DFT results

With ωB97M-V/SMD//B3LYP-D4, we obtain for the aqueous scission of the scandium–oxygen bond in ScCl₂(H₂O)-OSc(OH)₂(H₂O) (a molecular model for Sc₂O₃) by HF in the presence of H₃O⁺ (route starting with metal binding of the new group, in 1 M pre-associated etchant with 3 extra explicit solvent waters) (remark: this method missed its lab check; the change with temperature is unreliable; the metal has fewer neighbors than in many solids, so may react far more easily than its film; the metal may hold too few waters; ωB97M-V's barriers on metals are below measured ones; forms with a further bridge, which can be much lower, were left out) a Gibbs energy barrier at 80 °C (largest rise from the reactants or any minimum reached first) of 44.3 kJ/mol and a log10 of the Eyring rate per bond in s⁻¹ (80 °C, 1 mol/L of preassociated etchant) of 6.3. With ωB97M-V/SMD//B3LYP-D4, we obtain for the breaking of the Si-O bond in a cluster model of SiO₂, Si(OH)₂F-OSiH₃, on reaction with HF in the aqueous phase (1 further explicit water, etchant at 1 mol/L, associative path) (remark: this method missed its lab check; the change with temperature is unreliable) a Gibbs energy barrier at 80 °C (largest rise from the reactants or any minimum reached first) of 67.2 kJ/mol and a log10 of the Eyring rate per bond in s⁻¹ (80 °C, 1 mol/L of etchant) of 2.9. Calculations on the aqueous cleavage of the Ge-O bond of Ge(OH)3-OSiH3 (a cluster model of SiGe's oxide) by OH⁻ (no further explicit waters, etchant at 1 mol/L, associative path) with ωB97M-V/SMD//B3LYP-D4 (remark: this method missed its lab check; the change with temperature is unreliable; with so few waters the barrier may be far off) yield a Gibbs energy barrier at 80 °C (largest rise from the reactants or any minimum reached first) of 43.0 kJ/mol and a log10 of the Eyring rate per bond in s⁻¹ (80 °C, 1 mol/L of etchant) of 6.5. With ωB97M-V/SMD//B3LYP-D4, we obtain for the breaking of the Sc-O bond in a cluster model of Sc₂O₃, Sc(OH)F(H₂O)-OSc(OH)₂(H₂O), on reaction with H₃PO₄ in the aqueous phase (3 added explicit waters, c(etchant) = 1 mol/L, via initial addition of the new group to the metal) (remark: this method missed its lab check; the change with temperature is unreliable; the metal has fewer neighbors than in many solids, so may react far more easily than its film; the metal may hold too few waters; ωB97M-V's barriers on metals are below measured ones; forms with a further bridge, which can be much lower, were left out) a Gibbs energy barrier at 80 °C (largest rise from the reactants or any minimum reached first) of 52.3 kJ/mol, a log10 of the Eyring rate per bond in s⁻¹ (80 °C, 1 mol/L of etchant) of 5.1, a Gibbs energy barrier at 160 °C (largest rise from the reactants or any minimum reached first) of 54.3 kJ/mol and a log10 of the Eyring rate per bond in s⁻¹ (160 °C, 1 mol/L of etchant) of 6.4. With ωB97M-V/SMD//B3LYP-D4, we obtain for the reaction in water of the OH⁻ anion with the silicon nitride model compound Si(NH₂)₃-NH₂ to break the Si–N bond (2 additional explicit H₂O, etchant at 1 mol L⁻¹, associative reaction path) (remark: this method missed its lab check; the change with temperature is unreliable; ωB97M-V's Si-N barriers are far below those from measured etch rates) a Gibbs energy barrier at 80 °C (largest rise from the reactants or any minimum reached first) of 81.4 kJ/mol and a log10 of the Eyring rate per bond in s⁻¹ (80 °C, 1 mol/L of etchant) of 0.8. With ωB97M-V/SMD//B3LYP-D4, we obtain for the aqueous cleavage of the Si-N bond of Si(OH)2F-NHSiH3 (a cluster model of silicon nitride) by OH⁻ with N(CH3)4⁺ (3 further explicit waters, etchant at 1 mol/L, its parts already together, associative path) (remark: this method missed its lab check; the change with temperature is unreliable; ωB97M-V's Si-N barriers are far below those from measured etch rates) a Gibbs energy barrier at 80 °C (largest rise from the reactants or any minimum reached first) of 63.5 kJ/mol and a log10 of the Eyring rate per bond in s⁻¹ (80 °C, 1 mol/L of preassociated etchant) of 3.5. Calculations on HF₂⁻ attack on a MoO₂(OH)-OMoO₂OH cluster representing MoO₃ with Mo–O bond rupture in aqueous medium (2 added explicit waters, c(etchant) = 1 mol/L, via initial addition of the new group to the metal) with ωB97M-V/SMD//B3LYP-D4 (remark: this method missed its lab check; the change with temperature is unreliable; the metal has fewer neighbors than in many solids, so may react far more easily than its film; the metal may hold too few waters; ωB97M-V's barriers on metals are below measured ones; forms with a further bridge, which can be much lower, were left out) yield a Gibbs energy barrier at 80 °C (largest rise from the reactants or any minimum reached first) of 28.5 kJ/mol and a log10 of the Eyring rate per bond in s⁻¹ (80 °C, 1 mol/L of etchant) of 8.6. With ωB97M-V/SMD//B3LYP-D4, we obtain for acid hydrolysis of the Ga–N bond in the GaN cluster model GaCl₂(H₂O)-NHGa(OH)₂(H₂O) by aqueous H₃O⁺ (3 more waters included explicitly, 1 mol dm⁻³ etchant, proceeds by hydrolysis) (remark: this method missed its lab check; the change with temperature is unreliable; the metal has fewer neighbors than in many solids, so may react far more easily than its film; the metal may hold too few waters; ωB97M-V's barriers on metals are below measured ones; forms with a further bridge, which can be much lower, were left out) a Gibbs energy barrier at 80 °C (largest rise from the reactants or any minimum reached first) of 71.7 kJ/mol, a log10 of the Eyring rate per bond in s⁻¹ (80 °C, 1 mol/L of etchant) of 2.3, a Gibbs energy barrier at 160 °C (largest rise from the reactants or any minimum reached first) of 87.8 kJ/mol and a log10 of the Eyring rate per bond in s⁻¹ (160 °C, 1 mol/L of etchant) of 2.4. With ωB97M-V/SMD//B3LYP-D4, we obtain for Si-H oxidation in Si(OSiH₃)₂(SiH₃)-H by H₂O₂ with NH₃ in water (Si native oxide cluster model) (3 more explicit waters, c(etchant) = 1 mol/L, etchant preassembled, oxidation in multiple steps) (remark: this method missed its lab check; the change with temperature is unreliable; probably too high, as this functional overestimates saddles with a long O-O bond) a Gibbs energy barrier at 80 °C (largest rise from the reactants or any minimum reached first) of 94.8 kJ/mol and a log10 of the Eyring rate per bond in s⁻¹ (80 °C, 1 mol/L of preassociated etchant) of -1.2. With ωB97M-V/SMD//B3LYP-D4, we obtain for the aqueous cleavage of the Si-Si bond of Si(OH)3-SiH2F (a cluster model of silicon) by OH⁻ (3 further explicit waters, etchant at 1 mol/L, associative path) (remark: this method missed its lab check; the change with temperature is unreliable) a Gibbs energy barrier at 80 °C (largest rise from the reactants or any minimum reached first) of 46.6 kJ/mol and a log10 of the Eyring rate per bond in s⁻¹ (80 °C, 1 mol/L of etchant) of 6.0. Calculations on the aqueous reaction of the OH⁻ ion with B(OH)₂-OSi(OH)₃ (a model cluster for borosilicate glass) that breaks the B–O bond (2 additional explicit H₂O, etchant at 1 mol L⁻¹, associative reaction path) with ωB97M-V/SMD//B3LYP-D4 (remark: this method missed its lab check; the change with temperature is unreliable) yield a Gibbs energy barrier at 80 °C (largest rise from the reactants or any minimum reached first) of 49.0 kJ/mol and a log10 of the Eyring rate per bond in s⁻¹ (80 °C, 1 mol/L of etchant) of 5.6. Calculations on the aqueous-phase reaction in which H₂O₂ oxidizes the Ge-H bond of a Ge(GeH₃)(SiH₃)₂-H cluster used to model SiGe (microsolvated by 3 additional waters, 1 mol/L etchant, concerted oxidation) with ωB97M-V/SMD//B3LYP-D4 (remark: this method missed its lab check; the change with temperature is unreliable; B3LYP-D4 and ωB97M-V disagree, so the saddle may be misplaced; probably too high, as this functional overestimates saddles with a long O-O bond; ωB97M-V's barriers for Ge and SiGe are far above those from measured etch rates) yield a Gibbs energy barrier at 80 °C (largest rise from the reactants or any minimum reached first) of 169.5 kJ/mol and a log10 of the Eyring rate per bond in s⁻¹ (80 °C, 1 mol/L of etchant) of -12.2. Calculations on the breaking of the Ga-N bond in a cluster model of GaN, GaF₂(H₂O)-NHGa(OH)₂(H₂O), on reaction with H₃PO₄ in the aqueous phase (3 added explicit waters, c(etchant) = 1 mol/L, via initial addition of the new group to the metal) with ωB97M-V/SMD//B3LYP-D4 (remark: this method missed its lab check; the change with temperature is unreliable; the metal has fewer neighbors than in many solids, so may react far more easily than its film; the metal may hold too few waters; ωB97M-V's barriers on metals are below measured ones; forms with a further bridge, which can be much lower, were left out) yield a Gibbs energy barrier at 80 °C (largest rise from the reactants or any minimum reached first) of 70.8 kJ/mol, a log10 of the Eyring rate per bond in s⁻¹ (80 °C, 1 mol/L of etchant) of 2.4, a Gibbs energy barrier at 160 °C (largest rise from the reactants or any minimum reached first) of 71.6 kJ/mol and a log10 of the Eyring rate per bond in s⁻¹ (160 °C, 1 mol/L of etchant) of 4.3. With ωB97M-V/SMD//B3LYP-D4, we obtain for the Si-H bond of SiH₂(SiH₃)-H, a model cluster for silicon, oxidized by aqueous H₂O₂ in the presence of HF (3 more explicit waters, c(etchant) = 1 mol/L, etchant preassembled, oxidation in multiple steps) (remark: this method missed its lab check; the change with temperature is unreliable) a Gibbs energy barrier at 80 °C (largest rise from the reactants or any minimum reached first) of 148.3 kJ/mol and a log10 of the Eyring rate per bond in s⁻¹ (80 °C, 1 mol/L of preassociated etchant) of -9.1. Calculations on neutral Si–Ge bond hydrolysis in Si(GeH₃)(OH)₂–GeH₃ (SiGe cluster model) in water (no added explicit water, 1 mol L⁻¹ etchant, direct reaction path bypassing any adduct) with ωB97M-V/SMD//B3LYP-D4 (remark: this method missed its lab check; the change with temperature is unreliable; ωB97M-V's barriers for Ge and SiGe are far above those from measured etch rates) yield a Gibbs energy barrier at 80 °C (largest rise from the reactants or any minimum reached first) of 128.3 kJ/mol, a log10 of the Eyring rate per bond in s⁻¹ (80 °C, in pure water) of -6.1, a Gibbs energy barrier at 160 °C (largest rise from the reactants or any minimum reached first) of 135.8 kJ/mol and a log10 of the Eyring rate per bond in s⁻¹ (160 °C, in pure water) of -3.4. With ωB97M-V/SMD//B3LYP-D4, we obtain for the splitting of GeH(SiH₃)(OH)-SiH₃ (model cluster for SiGe) at its Ge–Si bond by the OH⁻ anion together with the N(CH₃)₄⁺ cation in aqueous medium (microsolvated by 3 additional H2O, c(preassociated etchant) = 1 mol/L, direct path without an adduct) (remark: this method missed its lab check; the change with temperature is unreliable; ωB97M-V's barriers for Ge and SiGe are far above those from measured etch rates) a Gibbs energy barrier at 80 °C (largest rise from the reactants or any minimum reached first) of 90.9 kJ/mol and a log10 of the Eyring rate per bond in s⁻¹ (80 °C, 1 mol/L of preassociated etchant) of -0.6. With ωB97M-V/SMD//B3LYP-D4, we obtain for the aqueous oxidation of the Si-H bond of SiH2(CH3)-H (a cluster model of hydrogen-rich SiC or SiCO) by HO2⁻ (explicit solvation by 3 extra waters, 1 molar etchant, oxidation in more than one elementary step) (remark: this method missed its lab check; the change with temperature is unreliable) a Gibbs energy barrier at 80 °C (largest rise from the reactants or any minimum reached first) of 96.2 kJ/mol and a log10 of the Eyring rate per bond in s⁻¹ (80 °C, 1 mol/L of etchant) of -1.4. With ωB97M-V/SMD//B3LYP-D4, we obtain for HF₂⁻ attack on an AlF₂(H₂O)-OAl(OH)₂(H₂O) cluster representing Al₂O₃ with Al–O bond rupture in aqueous medium (3 added explicit waters, c(etchant) = 1 mol/L, via initial addition of the new group to the metal) (remark: this method missed its lab check; the change with temperature is unreliable; the metal has fewer neighbors than in many solids, so may react far more easily than its film; the metal may hold too few waters; ωB97M-V's barriers on metals are below measured ones; forms with a further bridge, which can be much lower, were left out) a Gibbs energy barrier at 80 °C (largest rise from the reactants or any minimum reached first) of 37.6 kJ/mol and a log10 of the Eyring rate per bond in s⁻¹ (80 °C, 1 mol/L of etchant) of 7.3. Calculations on the Ge-H bond cleavage of cluster GeH₂(SiH₃)-H (SiGe model) by H2O(aq) helped by H₃PO₄ (direct mechanism with no adduct intermediate, 3 additional explicit waters, etchant concentration 1 mol/L) with ωB97M-V/SMD//B3LYP-D4 (remark: this method missed its lab check; the change with temperature is unreliable; ωB97M-V's barriers for Ge and SiGe are far above those from measured etch rates) yield a Gibbs energy barrier at 80 °C (largest rise from the reactants or any minimum reached first) of 166.7 kJ/mol, a log10 of the Eyring rate per bond in s⁻¹ (80 °C, 1 mol/L of etchant) of -11.8, a Gibbs energy barrier at 160 °C (largest rise from the reactants or any minimum reached first) of 181.7 kJ/mol and a log10 of the Eyring rate per bond in s⁻¹ (160 °C, 1 mol/L of etchant) of -8.9. Calculations on the breaking of the Ge-Se bond in a cluster model of GeSe, GeH₂(OH)-SeGeH₃, on reaction with H₃PO₄ in the aqueous phase (direct mechanism with no adduct intermediate, 3 additional explicit waters, etchant concentration 1 mol/L) with ωB97M-V/SMD//B3LYP-D4 (remark: this method missed its lab check; the change with temperature is unreliable; rough, as its top isn't a saddle) yield a Gibbs energy barrier at 80 °C (largest rise from the reactants or any minimum reached first) of 92.9 kJ/mol, a log10 of the Eyring rate per bond in s⁻¹ (80 °C, 1 mol/L of etchant) of -0.9, a Gibbs energy barrier at 160 °C (largest rise from the reactants or any minimum reached first) of 109.9 kJ/mol and a log10 of the Eyring rate per bond in s⁻¹ (160 °C, 1 mol/L of etchant) of -0.3. Calculations on Mo–O bond cleavage in MoO₂(OH)-OMoO₂OH (a cluster model of MoO₃) by F⁻ in aqueous solution (no further explicit waters, etchant at 1 mol/L, a path on which the metal first binds the new group) with ωB97M-V/SMD//B3LYP-D4 (remark: this method missed its lab check; the change with temperature is unreliable; the vibrations don't confirm a saddle; the metal has fewer neighbors than in many solids, so may react far more easily than its film; the metal may hold too few waters; with so few waters the barrier may be far off; ωB97M-V's barriers on metals are below measured ones; forms with a further bridge, which can be much lower, were left out) yield a Gibbs energy barrier at 80 °C (largest rise from the reactants or any minimum reached first) of 23.2 kJ/mol and a log10 of the Eyring rate per bond in s⁻¹ (80 °C, 1 mol/L of etchant) of 9.4. With ωB97M-V/SMD//B3LYP-D4, we obtain for neutral Si–O bond hydrolysis in Si(OH)₂F–OSiH₃ (SiO₂ cluster model) in water (associative mechanism, in pure water, 6 extra water molecules treated explicitly) (remark: this method missed its lab check; the change with temperature is unreliable) a Gibbs energy barrier at 80 °C (largest rise from the reactants or any minimum reached first) of 59.0 kJ/mol, a log10 of the Eyring rate per bond in s⁻¹ (80 °C, in pure water) of 4.1, a Gibbs energy barrier at 160 °C (largest rise from the reactants or any minimum reached first) of 76.3 kJ/mol and a log10 of the Eyring rate per bond in s⁻¹ (160 °C, in pure water) of 3.8. With ωB97M-V/SMD//B3LYP-D4, we obtain for OH⁻-induced Si–O bond scission in Si(CH₃)F₂–OSiH₃ (low-k OSG cluster model) in aqueous solution (3 additional explicit H₂O, etchant at 1 mol L⁻¹, associative reaction path) (remark: this method missed its lab check; the change with temperature is unreliable) a Gibbs energy barrier at 80 °C (largest rise from the reactants or any minimum reached first) of 51.7 kJ/mol and a log10 of the Eyring rate per bond in s⁻¹ (80 °C, 1 mol/L of etchant) of 5.2. With ωB97M-V/SMD//B3LYP-D4, we obtain for HF₂⁻ attack on a SiF₃-N(CH₃)₂ cluster representing SiCN with Si–N bond rupture in aqueous medium (3 additional explicit H₂O, etchant at 1 mol L⁻¹, associative reaction path) (remark: this method missed its lab check; the change with temperature is unreliable; ωB97M-V's Si-N barriers are far below those from measured etch rates) a Gibbs energy barrier at 80 °C (largest rise from the reactants or any minimum reached first) of 57.5 kJ/mol and a log10 of the Eyring rate per bond in s⁻¹ (80 °C, 1 mol/L of etchant) of 4.4. Calculations on Si-N cleavage by aqueous HF/HCl in a Si(CH₂SiH₃)(OH)₂-NHSiH₃ cluster representing SiCN (3 extra explicit H2O, [preassociated etchant] = 1 M, associative mechanism) with ωB97M-V/SMD//B3LYP-D4 (remark: this method missed its lab check; the change with temperature is unreliable; ωB97M-V's Si-N barriers are far below those from measured etch rates) yield a Gibbs energy barrier at 80 °C (largest rise from the reactants or any minimum reached first) of 32.6 kJ/mol and a log10 of the Eyring rate per bond in s⁻¹ (80 °C, 1 mol/L of preassociated etchant) of 8.0. Calculations on the breaking of the Zr-O bond in a cluster model of ZrO₂, Zr(OH)₂F-OZr(OH)₃, on reaction with H₃PO₄ in the aqueous phase (3 added explicit waters, c(etchant) = 1 mol/L, via initial addition of the new group to the metal) with ωB97M-V/SMD//B3LYP-D4 (remark: this method missed its lab check; the change with temperature is unreliable; the metal has fewer neighbors than in many solids, so may react far more easily than its film; the metal may hold too few waters; ωB97M-V's barriers on metals are below measured ones; forms with a further bridge, which can be much lower, were left out) yield a Gibbs energy barrier at 80 °C (largest rise from the reactants or any minimum reached first, even off the path) of 50.0 kJ/mol, a log10 of the Eyring rate per bond in s⁻¹ (80 °C, 1 mol/L of etchant) of 5.5, a Gibbs energy barrier at 160 °C (largest rise from the reactants or any minimum reached first, even off the path) of 50.9 kJ/mol and a log10 of the Eyring rate per bond in s⁻¹ (160 °C, 1 mol/L of etchant) of 6.8. Calculations on the aqueous cleavage of the Si-O bond of Si(OH)-O at a corner of the cube Si8O12, whose other corners bear H (a cluster model of SiO2) by HF with H3O⁺ (3 extra explicit H2O, [preassociated etchant] = 1 M, associative mechanism) with ωB97M-V/SMD//B3LYP-D4 (remark: this method missed its lab check; the change with temperature is unreliable) yield a Gibbs energy barrier at 80 °C (largest rise from the reactants or any minimum reached first) of 82.9 kJ/mol and a log10 of the Eyring rate per bond in s⁻¹ (80 °C, 1 mol/L of preassociated etchant) of 0.6. Calculations on the HF/H₃O⁺ etching step that cleaves the Si-H bond of SiH₃-H in aqueous solution (microsolvated by 3 additional H2O, c(preassociated etchant) = 1 mol/L, direct path without an adduct) with ωB97M-V/SMD//B3LYP-D4 (remark: this method missed its lab check; the change with temperature is unreliable) yield a Gibbs energy barrier at 80 °C (largest rise from the reactants or any minimum reached first) of 104.6 kJ/mol and a log10 of the Eyring rate per bond in s⁻¹ (80 °C, 1 mol/L of preassociated etchant) of -2.6. Calculations on Ge(OH)₃-OSiH₃ + H2O (aqueous Ge–O cleavage, SiGe oxide cluster model) (associative mechanism, in pure water, 2 extra water molecules treated explicitly) with ωB97M-V/SMD//B3LYP-D4 (remark: this method missed its lab check; the change with temperature is unreliable) yield a Gibbs energy barrier at 80 °C (largest rise from the reactants or any minimum reached first) of 74.2 kJ/mol, a log10 of the Eyring rate per bond in s⁻¹ (80 °C, in pure water) of 1.9, a Gibbs energy barrier at 160 °C (largest rise from the reactants or any minimum reached first) of 91.4 kJ/mol and a log10 of the Eyring rate per bond in s⁻¹ (160 °C, in pure water) of 1.9. Calculations on the aqueous cleavage of the In-O bond of In(OH)2(H2O)-OIn(OH)2(H2O) (a cluster model of In2O3) by H3PO4 (3 further explicit waters, etchant at 1 mol/L, a path on which the metal first binds the new group) with ωB97M-V/SMD//B3LYP-D4 (remark: this method missed its lab check; the change with temperature is unreliable; the metal has fewer neighbors than in many solids, so may react far more easily than its film; the metal may hold too few waters; ωB97M-V's barriers on metals are below measured ones; forms with a further bridge, which can be much lower, were left out) yield a Gibbs energy barrier at 80 °C (largest rise from the reactants or any minimum reached first) of 46.6 kJ/mol, a log10 of the Eyring rate per bond in s⁻¹ (80 °C, 1 mol/L of etchant) of 6.0, a Gibbs energy barrier at 160 °C (largest rise from the reactants or any minimum reached first) of 47.4 kJ/mol and a log10 of the Eyring rate per bond in s⁻¹ (160 °C, 1 mol/L of etchant) of 7.2. With ωB97M-V/SMD//B3LYP-D4, we obtain for the aqueous cleavage of the Si-Si bond of Si(SiH3)3-SiH3 (a cluster model of silicon) by NH2O⁻ (3 further explicit waters, etchant at 1 mol/L, associative path) (remark: this method missed its lab check; the change with temperature is unreliable) a Gibbs energy barrier at 80 °C (largest rise from the reactants or any minimum reached first) of 97.8 kJ/mol and a log10 of the Eyring rate per bond in s⁻¹ (80 °C, 1 mol/L of etchant) of -1.6. Calculations on the Zn-O bond-breaking step in the etching of In, Ga, Zn or Sn oxide (e.g. IGZO or ITO, modeled by the Zn(OH)(H₂O)₂-OZn(OH)(H₂O)₂ cluster) by aqueous H₂PO₄⁻ (3 added explicit waters, c(etchant) = 1 mol/L, via initial addition of the new group to the metal) with ωB97M-V/SMD//B3LYP-D4 (remark: this method missed its lab check; the change with temperature is unreliable; the metal has fewer neighbors than in many solids, so may react far more easily than its film; the metal may hold too few waters; ωB97M-V's barriers on metals are below measured ones; forms with a further bridge, which can be much lower, were left out) yield a Gibbs energy barrier at 80 °C (largest rise from the reactants or any minimum reached first) of 22.2 kJ/mol, a log10 of the Eyring rate per bond in s⁻¹ (80 °C, 1 mol/L of etchant) of 9.6, a Gibbs energy barrier at 160 °C (largest rise from the reactants or any minimum reached first) of 23.0 kJ/mol and a log10 of the Eyring rate per bond in s⁻¹ (160 °C, 1 mol/L of etchant) of 10.2.